Computed values

## Sr4Ti4O11 [Pmm2], N substituting for O (site 1 of 5), 1 in 22
SevenNet-l3i5 (machine-learned potential) results
substitution energy E<sub>sub</sub>: 2.83 eV